Task: estimate the r2SCAN result for La3Ge2 (space group R-3).
Answer: mass per unit volume 6.07 g/cm³, cohesion energy 4.77 eV/atom and electronic density of states at the Fermi level N(E_F) 0.401 per eV per atom

Q: What does LDA give for Zr7W2Ge2C8 (space group P63/mmc)?
A: The mass per unit volume is 8.39 g/cm³, the formation energy ΔE_cp relative to the most competing phases is 74 meV atom⁻¹ and the electronic density of states at the Fermi level N(E_F) is 0.35 per eV per atom.

Task: estimate the r2SCAN+D4 result for monoclinic Cd(NH3)F2·H2O (space group Cm, monoclinic).
Answer: mass per unit volume 3.60 g/cm³ and formation energy ΔE_cp relative to the most competing phases 24 meV atom⁻¹

Q: What does r2SCAN+rVV10 give for ZrSiSe (space group I4/mmm)?
A: The mass per unit volume is 5.70 g/cm³, the formation energy ΔE_cp relative to the most competing phases is 103 meV atom⁻¹, the cohesion energy is 5.63 eV/atom and the electronic density of states at the Fermi level N(E_F) is 0.17 per eV per atom.
Experimentally, ZrSiSe (tetragonal, P4/nmm) has a density of 5.98 g/cm³ (X-ray density).